With optB88-vdW//r2SCAN+rVV10, we obtain for the reaction N-[C2H6ClSi]* + MoCl5 → N-MoCl4* + [C2H6ClSi]Cl at a full inhibitor layer of dichlorodimethylsilane (bound by SiMe2Cl2 + H* → SiC2H6Cl* + HCl; 2.6 per nm²), less one molecule per cell, on amorphous Si₃N₄, surface groups: 4.3 NH₂/nm² + 4.3 NH/nm² (cell footprint 1.16 nm²) (remark: not checked against measurements; a structure isn't fully relaxed; from a constrained structure, not a true saddle; its edge-sharing tetrahedra may be unusually reactive; one patch of a glass that a learned potential made; the slab has a lower form) a transition-state energy referenced to the reactants at infinite separation of 3.06 eV and an energy barrier with respect to the adsorbed state of 4.36 eV.